DFT results

crystal, symmetry, functional, net magnetic moment μ [μ_B/atom]
Y2CuSn6, Cmmm, r2SCAN, 0.00